With r²SCAN, we obtain for BeCu4Y in P-6m2 an incompressibility of 120 GPa.